| Formula | Space group | Method | K0 [GPa] |
|---|---|---|---|
| Sc4As3S | Cmmm | HSE06 hybrid DFT | 96 |
| MnSTe | F-43m, cubic | DFT (PBEsol) | 72 |
| half-Heusler GaPtTa | - | DFT-LDA | 205 |
| In2AgAsS2 | I-4m2, tetragonal | DFT-LDA | 66 |
| FeNi4 | I4/m | MEAM (force field) | 181 |
| Na3Li5S4 | Pm | DFT (PBEsol) | 32 |
| Zr2WTaC4 | Pmm2, orthorhombic | PET-OMat-S (machine-learned potential) | 233 |
| AuGaSiSe4 | I-4 | DFT (PBEsol) | 40 |
| Pd2CuAu | P4/mmm | PET-OMat-S (machine-learned potential) | 149 |
| AgLiGeO3 | P212121, orthorhombic | SevenNet-0 (machine-learned potential) | 62 |
| Cu3Zr2 | P4/nmm, tetragonal | DFT (PBEsol) | 135 |
| CdRbPBr3Cl3 | P1, triclinic | DFT (PBEsol) | 4 |
| ZnCdK2F6 | Fm-3m, cubic | PET-MAD-S 1.6 (machine-learned potential) | 74 |
| Pb3SnSeTe3 | R3m, rhombohedral | PET-OMAD-S (machine-learned potential) | 41 |
| InCuSiTe4 | I-4, tetragonal | DFT (PBEsol) | 31 |
| PtPd2Mg | P4/mmm | PET-OMAD-S (machine-learned potential) | 171 |